Computed values

NiNb2O6 (nickel niobate) (No. 60), DFT+U geometry obtained with the r2SCAN functional; B3LYP; calculated bandgap 4.24 eV [measured: band gap = 2.2 eV (columbite-type orthorhombic)]